Computed values

With transition-state theory on ωB97M-V//r2SCAN+rVV10 with a CCSD(T) cluster correction, we obtain for the etch step (*O)3Si(OH) + SF4(g) → (*O)3SiF + SF3(OH)(g) (SF4 replacing OH) on OH-covered SiO2 (101) surface (α-cristobalite model) with 4.9 (Si-O)3Si-OH groups per nm² (1.63 nm² surface cell) (remark: r2SCAN+rVV10 missed its lab check on barriers) a log10(rate/s⁻¹) per free site, from the gas at 1 Torr and 25 °C of -12.4, a log10(rate/s⁻¹) per free site, from the gas at 1 Torr and 250 °C of -7.0, a log10(rate/s⁻¹) per free site, from the gas at 1 Torr and 600 °C of -3.9, a lg(k/s⁻¹) at 25 °C, reactant already adsorbed of -8.3, a lg(k/s⁻¹) at 250 °C, reactant already adsorbed of -0.1 and a lg(k/s⁻¹) at 600 °C, reactant already adsorbed of 4.2.
Calculations on an In atom (bonded to 5 O; 3.92 Å from the defect) at an O vacancy holding two H (charge +2; as one H on metal and a hydroxyl; the missing O was bonded to 2 In and 1 Ga; nearest metals Ga at 1.7 Å, In at 2.0 Å, In at 2.4 Å, Ga at 3.3 Å and Zn at 3.8 Å) in low-density non-crystalline InGaZnO4 (mass density 4.75 g/cm³) with r²SCAN (remark: not checked against measurements; a learned potential made the glass; without the cell's charged background, about 0.2 eV higher per unit of positive charge; with the core hole its sign may differ) yield an initial-state contribution to the In 1s binding energy shift from the average over In atoms in the defect-free film of -0.01 eV and a defect-induced initial-state shift in the In 1s binding energy of the same atom of -0.01 eV.
Calculations on the reaction RuCp2(g) + 20 O3(g) → Ru(s) + 10 CO2(g) + 5 H2(g) + 20 O2(g) with r2SCAN+rVV10//rev-vdW-DF2 (remark: this method missed its lab check, putting depositions too far uphill) yield a reaction energy (electronic) of -75.89 eV, a ΔrG at 200 °C, pi = 1 bar for every gas of -85.56 eV, a ΔrG at 300 °C, pi = 1 bar for every gas of -87.49 eV and a ΔrG at 400 °C, pi = 1 bar for every gas of -89.38 eV.
With r²SCAN, we obtain for an Al interstitial in Si a minimum Al–Si interatomic distance in charge state +2 of 2.46 Å.
With HSE06 ΔSCF on r2SCAN+rVV10 geometries, we obtain for a surface Al atom (bonded to 3 O, and to Cl of the adsorbate; 0.6 Å above the adsorbate-free surface's top heavy atom) beside reacted HCl (split into Cl (on Al) and H (on O)) on bare α-Al2O3 (0001) substrate (surface coverage 0.73 nm⁻²) (remark: its lab check passed, but had no case like this; its calibration, in a metal, may not carry over; other products may be lower) an Al 2p3/2 core ionization energy (relative to the vacuum level of the surface with no adsorbate, calibrated using one experimental peak) of 78.63 eV.
With r2SCAN ΔSCF on r2SCAN+rVV10 geometries, we obtain for an N atom (in C12H30HfN3; bonded to 2 C and Hf) of the adsorbed product of the step O-H* + Hf(NEt2)4 → O-Hf(NEt2)3* + HNEt2 on hydroxylated m-HfO2(-111) with terminal and bridging OH coverages of 2.3 and 2.3 nm⁻² (surface coverage 0.76 nm⁻²) (remark: not checked against measurements; the product may have lower forms) a core-level N 1s binding-energy shift (relative to N bonded to 2 C and Hf in gaseous Hf(NEt2)4) of -0.07 eV, an initial-state part of the N 1s shift (relative to N bonded to 2 C and Hf in gaseous Hf(NEt2)4) of 0.72 eV and a final-state (screening) part of the N 1s shift (relative to N bonded to 2 C and Hf in gaseous Hf(NEt2)4) of -0.79 eV.
With PBEsol on rescaled r2SCAN geometries, we obtain for a free-standing (111) slab, 1.11 nm thick, of cubic Ir [Fm-3m, #225] (5 atomic planes, ordered array of 7.8 N adatoms per nm² on the upper surface, at 300 K, current flow in the [10-1] direction) (remark: not checked against measurements) a width-normalized ballistic conductance of 20.6 G₀/nm, a G_ballistic/A of 1.44 ×10¹⁵ S/m², a bulk-normalized ballistic conductance per area of 0.706, a ratio of electrical conductivity to that of the bulk for a common constant relaxation time of 0.460 and a ballistic conductance normalised by that of the bare film for the same transport direction of 0.780.
With r²SCAN, we obtain for Ta impurity at the bcc-Mo Σ19(116)[1-10] STGB (solute swapped for a Mo atom 2.6 Å from the plane of the boundary, one per 0.61 nm² of boundary area) (remark: this method missed its lab check) an impurity segregation energy with respect to the substitutional position in bulk Mo (negative = attractive) of 0.13 eV.
With PBE0-D3(BJ)//ωB97X-D3(BJ), we obtain for the gas-phase dissociative ionization e⁻ + NiCpF → NiCp + F⁺ + 2 e⁻ (remark: not checked against measurements) a thermodynamic threshold (T = 0 K) of 22.59 eV.
With r²SCAN, we obtain for an In atom (neighbours O at 2.08, 2.08, 2.14, 2.23 and 2.24 Å; nearest metal Ga at 2.93 Å; 4.87 Å from the defect) at an O vacancy (charge +1; the missing O was bonded to 4 In; nearest metals In at 2.1 Å, In at 2.2 Å, In at 2.3 Å, In at 2.7 Å and Ga at 3.6 Å) in amorphous In-Ga oxide (In:Ga = 2:1) (remark: not checked against measurements; a learned potential made the glass; this method's Ga and In couplings were 30 to 70% too small in two measured radicals; the isotropic part lacks core polarization; this form is never the stable one in HSE06) an isotropic part of the ¹¹⁵In hyperfine tensor of 91.2 MHz, a principal value of A(¹¹⁵In) with the smallest magnitude of 88.5 MHz, a principal ¹¹⁵In hyperfine coupling constant of intermediate magnitude of 88.7 MHz and a principal hyperfine parameter Aii of ¹¹⁵In (largest in magnitude) of 96.6 MHz.
With DFT-LDA, we obtain for perovskite CaTiO3 ((001) film at -2% biaxial strain, space group Pm, pseudocubic axes a ≤ b) (remark: the same calculation in PBEsol on the r2SCAN+rVV10 structure missed its lab check) an electronic dielectric constant along a of 6.27, an electronic dielectric constant ε∞ along b of 6.26 and a high-frequency relative permittivity parallel to the c axis of 6.06.